compound & symmetry & system & functional & remark & result \\
\hline
Sn4P5N3 & R3 & - & MACE-MPA-0 (machine-learned potential) & doubtful: it relaxed to a cell whose proportions differ from the given one's by over 8% & shear modulus (Hill average) 12.18 GPa; Young's modulus (Hill average) 32.56 GPa; highest zone-centre vibration of the computed cell 495.8 cm⁻¹; energy of mixing from SnN2 and SnP2 in the Pa-3 structure 18.67 meV/atom; Poisson's ratio (Hill average) 0.336; longitudinal speed of sound in a polycrystal 3.151 km/s \\
C14 Mg$_{2}$Lu & - & - & DFT-PBEsol & - & density of states within about 0.4 eV of the Fermi level 0.940 states/eV per atom; shear modulus (Hill average) 27.05 GPa; Young's modulus (Hill average) 67.98 GPa; elastic constant C11 86.18 GPa; elastic constant C12 29.02 GPa; elastic constant C13 24.49 GPa \\
tetragonal perovskite SrRuO$_{3}$ & I4/mcm, tetragonal & Cr-for-Ru substitution, sublattice concentration 1/8 & DFT-r2SCAN & - & lattice constant a 5.515 Å; lattice constant c 7.938 Å; mean distance from the doped site to its 6 nearest neighbours 1.983 Å; change in volume per atom -0.490 % \\
ordered In$_{2.5}$Al$_{0.5}$NAs$_{2}$ & P3m1, trigonal & Si-for-As substitution (site 1 of 4), sublattice concentration 1/12 & DFT-HSE06 & - & density of states within about 0.4 eV of the Fermi level 0.096 states/eV per atom \\
SrCa4S5 & C2/m & (110) surface, 11.4 Å film & HISS & - & electron affinity 2.24 eV \\
PtAuSn$_{4}$ & P4/mmm, tetragonal & (101) slab, 7.6 Å slab & N12 & doubtful & density of states within about 0.2 eV of the Fermi level 0.399 states/eV per atom \\
AgZn$_{2}$GaSe$_{4}$ & Pm, monoclinic & Sn-for-Ga substitution, sublattice concentration 1/4 & DFT-PBEsol & doubtful: the moment doesn't fit the electron count, so bands are partly filled on this k-mesh & net spin moment of the cell 0.853 μB; largest spin moment on one atom 0.130 μB \\
CaPd$_{2}$Sn & Pna2$_{1}$, orthorhombic & (100) slab, 7.5 Å slab & DFT-PBEsol & - & calculated band gap 0.00 eV \\
LaAuAs & P3m1, trigonal & (11-20) slab, 8.8 Å slab & HISS & - & density of states within about 0.2 eV of the Fermi level 0.230 states/eV per atom \\
orthorhombic CaZrO3 & Pnma & S substituting for O (4-fold site), 1 in 24 & DFT-HSE06 & - & calculated widest gap near the Fermi level 4.794 eV; calculated gap between filled and empty levels 4.794 eV \\
BaPtZn & P6$_{3}$/mmc, hexagonal & Al-for-Zn substitution, sublattice concentration 1/12 & DFT-r2SCAN & - & substitution energy -0.19 eV \\
AgRhGeS4 & Imma & neutral Rh vacancy, 28-atom cell, from the pure elements & DFT-PBEsol & doubtful & formation energy 4.44 eV \\
ordered Hf$_{0.5}$Zr$_{0.5}$WC$_{2}$ & C2/m, monoclinic & (010) slab, 7.9 Å slab & DFT-r2SCAN & - & mean distance to the nearest neighbour 2.109 Å; distance between the film's outermost nuclei 6.406 Å; shortest distance between two atoms 1.998 Å \\
W$_{2}$Si & I4/mcm, tetragonal & neutral W vacancy, periodic cell with 24 atoms & DFT-PBEsol & - & density of states within about 0.4 eV of the Fermi level 0.578 states/eV per atom \\
NbMo$_{3}$S$_{7}$Se & Cm, monoclinic & neutral S vacancy (site 2 of 7), relative to the pure elements, supercell of 24 atoms & MACE-MPA-0 (machine-learned potential) & doubtful: it includes the strain energy of another functional's geometry & formation energy 2.47 eV \\
Rh$_{5}$Ge$_{2}$Si & Pbam, orthorhombic & (100) slab, 5.4 Å slab & HISS & - & work function 4.67 eV \\